formula	case	functional	remark	result
amorphous HfO2 with 6.7 OH per nm²	reaction O-H* + Mo(PhEt)2 → O-Mo(PhEt)(PhEt·H)* (Mo(PhEt)2 = bis(ethylbenzene)molybdenum), 1.19 nm² cell	r2SCAN+rVV10	not checked against measurements; one patch of a glass that a learned potential made	reaction energy (from the separated reactants to the adsorbed products) -0.99 eV
clean Ru(0001)	reaction [C6H5N]H* + Rh(acac)3 → [C6H5N]Rh(acac)2* + Hacac (Rh(acac)3 = tris(acetylacetonato)rhodium) at a full inhibitor layer of aniline (bound by aniline → C6H6N* + ½ H2; 1.9 per nm²), 1.57 nm² periodic slab model	rev-vdW-DF2//r2SCAN+rVV10	not checked against measurements	reaction energy (from the separated reactants to the adsorbed products) 0.21 eV; reaction energy (from the separated reactants to the separated products) 0.71 eV
clean Mo(110)	reaction Si(NCO)4 → Si(NCO)3* + NCO* at a full inhibitor layer of butanethiol (bound by BuSH → C4H9S* + ½ H2; 5.9 per nm²), less one molecule per cell,, 1.54 nm² periodic slab model	rev-vdW-DF2//r2SCAN+rVV10	not checked against measurements; the inhibitors move aside, over an unknown barrier	reaction energy (from the separated reactants to the adsorbed products) -0.70 eV
clean Cu(111)	reaction [C6H6N]* + SiH3(NSi2H6) → NSi2H6* + [C6H6N]SiH3 at a full inhibitor layer of aniline (bound by aniline → C6H6N* + ½ H2; 5.4 per nm²), less one molecule per cell,, 1.48 nm² periodic slab model	optB88-vdW//r2SCAN+rVV10	not checked against measurements; other bonds change too	reaction energy (from the separated reactants to the separated products) 0.44 eV
amorphous SiO2 with 4.1 OH per 100 Å² of surface	reaction C4H7O2* + H2O → nPrCOOH + OH* at a full inhibitor layer of butanoic acid (bound by nPrCOOH + OH* → C4H7O2* + H2O; 3.4 per nm²), 1.45 nm² periodic slab model	HSE06-D3(BJ)//r2SCAN+rVV10	r2SCAN+rVV10 missed its lab check on layers' densities and losses; one patch of a glass that a learned potential made; the slab has a lower form	reaction energy (from the separated reactants to the adsorbed products) -0.77 eV; reaction energy (from the separated reactants to the separated products) 0.37 eV; reaction energy (from the separated reactants to the separated products, with the surface annealed) 0.17 eV; desorption energy of the gaseous product 1.14 eV
bare Co(0001)	reaction HfCp2Me2 → Hf(C5H5)2Me* + Me* (HfCp2Me2 = bis(cyclopentadienyl)dimethylhafnium), 0.84 nm² cell	rev-vdW-DF2//r2SCAN+rVV10	not checked against measurements	reaction energy (from the separated reactants to the adsorbed products, with the surface annealed) -1.50 eV
clean W(110)	reaction Hf(NMe2)4 → C8H23HfN4* + H* (by C-H scission; Hf(NMe2)4 = tetrakis(dimethylamido)hafnium) at a full inhibitor layer of aniline (bound by aniline → C6H6N* + ½ H2; 2.7 per nm²), 1.48 nm² periodic slab model	rev-vdW-DF2//r2SCAN+rVV10	not checked against measurements; the inhibitors move aside, over an unknown barrier	reaction energy (from the separated reactants to the adsorbed products) -0.47 eV
dimerized (100) face of Si0.5Ge0.5 (2×1 reconstruction, every dimer atom singly H-terminated)	reaction Ge-H* + PH2(tBu) → Ge-PH2* + isobutane (PH2(tBu) = (tert-butyl)phosphine), 1.22 nm² periodic slab model	rev-vdW-DF2//r2SCAN+rVV10	not checked against measurements; one random arrangement of the alloy	reaction energy (from the separated reactants to the adsorbed products) -0.99 eV; reaction energy (from the separated reactants to the separated products) -0.80 eV; desorption energy of the gaseous product 0.19 eV